DFT results

Compound  Symmetry  System  Theory  Remark  Result
MoV3  Fm-3m  tungsten dopant on a molybdenum site, 1 out of 8  v2-sregTM  -  DOS within ~0.4 eV of E_F 1.402 states/eV per atom
HgCu2GeS2Te2  Fmm2  -  vdW-DF-cx  doubtful: the average over energy may be far from the value at the Fermi level itself, and can even change the other way  DOS within ~0.4 eV of E_F 0.160 states/eV per atom
CuClI  C2/m  -  DFT (LDA)  doubtful: it includes the strain energy of another functional's geometry  formation energy from the elements -0.56 eV/atom
AuYSi  P63mc  (11-20) surface plane, film thickness 10.6 Å  HISS+SOC  -  work function φ 4.04 eV
Al3CoRh2  P4/mmm  (110) surface plane, film thickness 8.3 Å  DFT-HSE06  -  magnetization M 0.16 Bohr magnetons per atom
BTO (BaTiO3)  C2/c  (001) surface plane, film thickness 8.9 Å  HISS  -  IP 7.10 eV
Al3ZnY4  P4/mmm  (110) surface plane, film thickness 12.4 Å  HSEsol  -  calculated band gap 0.00 eV
V5Ti  Cmmm  (100) surface plane, film thickness 8.6 Å  optB88-vdW  -  calculated band gap 0.00 eV
PdAg3  P63/mmc  neutral Pd vacancy, 24-atom cell  DFT (LDA)  -  DOS within ~0.4 eV of E_F 0.284 states/eV per atom
ZnBa2Si2O7  C2/c  rubidium dopant on a barium site, Rb doping level: 12.5%  mBEEF  -  calculated maximum gap around the Fermi energy 5.006 eV; calculated HOMO-LUMO gap 0.000 eV
ZrPbSc2O6  R3  -  DFT-HSE06  -  unit-cell parameter a 5.554 angstrom; cell length c 14.62 angstrom
vanadium(III) chloride (VCl3)  P-31m  atomically thin sheet, layer count 2  HSE06+D3  -  largest atomic spin magnetic moment 1.888 μB
NiPt9Sc2  P4/mmm  titanium dopant on a scandium site, 1 out of 4  DFT-PBEsol  doubtful  spin polarisation of the electronic states near the Fermi level -13.35 %; net spin magnetisation per cell 2.292 μB; largest atomic spin magnetic moment 0.651 μB
Zn5AuPdMg  C2/m  -  DFT-HSE06  -  volume 15.9 A^3/atom
AuLaO  P4/nmm  (101) surface plane, film thickness 10.6 Å  DFT-r2SCAN  -  calculated E_g^dir 1.178 eV
La5Ru2Ga  Fmmm  -  DFT-r2SCAN  -  DOS within ~0.4 eV of E_F 0.859 states/eV per atom
CuRu6Ta5  Immm  (001) surface plane, film thickness 19.7 Å  rev-vdW-DF2  doubtful: it includes the strain energy of another functional's geometry  surface energy γ 2.74 J/m2
Ti2NbFe  Cmmm  -  DFT-HSE06  -  volume 15.1 A^3/atom
AlGaBaTe4  -  film with its surfaces parallel to the (100) planes, around 8 Å in thickness, indices relative to the ordered structure's axes  DFT (LDA)  -  CBM depth below vacuum 4.08 eV
Bi2AuSb  R-3m  (10-10) surface plane, film thickness 11.2 Å  SevenNet-l3i5 (machine-learned potential)  -  surface energy γ 0.36 J/m2
V2Ti2HfN5  I4/mmm  (110) surface plane, film thickness 4.2 Å  DFT-PBEsol  -  DOS within ~0.2 eV of E_F 0.768 states/eV per atom
Mg4YPt2  P42/mnm  neutral Mg-on-Y antisite, 28-atom cell  DFT-PBEsol  -  DOS within ~0.4 eV of E_F 0.465 states/eV per atom
RbKFe2Se4  C2  Pb substituting for Fe (site 2 of 2), 1 in 8  r2SCAN+rVV10  -  net spin magnetisation per cell 4 μB; largest atomic spin magnetic moment 3.458 μB
Sn2Au2Pd  C2/c  neutral tin on the palladium site, 30-atom supercell, elemental reference states  PET-OMAD-S (machine-learned potential)  -  defect formation enthalpy ΔH_f 1.06 eV
Ga2MgCa  Fm-3m  -  DFT-PBEsol  without LO-TO splitting  highest-frequency Γ mode without LO–TO splitting 210 cm-1
B2 ruthenium aluminide  Pm-3m  -  DFT-PBEsol  doubtful  R at 589 nm 29.44 %; RI at 589 nm 1.525; k (589 nm) 1.507
selenium monosulfide (SeS)  P212121  antimony dopant on a selenium site (site 2 of 2), 1 out of 16  HSE06+D3(BJ)  -  calculated maximum gap around the Fermi energy 1.267 eV; calculated HOMO-LUMO gap 1.267 eV; net spin magnetisation per cell 1 μB; largest atomic spin magnetic moment 0.513 μB
Ca2Ir2Ni  Immm  -  PET-OMat-S (machine-learned potential)  -  lowest Γ-point phonon frequency excluding acoustic modes (imaginary reported as negative) 92.17 cm-1
InKCs2F4  Cm  -  PET-MAD-S 1.6+D3(BJ) (machine-learned potential)  -  Hill-averaged shear modulus G_H 7.91 GPa; aggregate Young's modulus Y (VRH) 21.08 GPa; highest Γ-point phonon frequency of the simulation cell 301.6 cm-1; excess enthalpy over a mechanical mixture of R3m Cs3InF4 and R3m K3InF4 28.32 meV per atom; Poisson's ratio (Hill) 0.333; longitudinal wave velocity of the polycrystalline aggregate 2.727 km s⁻¹
LiBa2RuO6  Fm-3m  -  DFT-PBEsol  -  DOS within ~0.4 eV of E_F 0.537 states/eV per atom; largest atomic spin magnetic moment 0.000 μB
HgCdSeTe  Pmc21  (110) surface plane, film thickness 7.7 Å  HISS  -  CBM depth below vacuum 4.02 eV
Sn2NbS6  -  neutral missing sulfur atom (next to 1 Nb and 2 Sn) in a sheet, 27-atom supercell, elemental reference states  DFT-HSE06  doubtful: it includes the strain energy of another functional's geometry  defect formation enthalpy ΔH_f 1.61 eV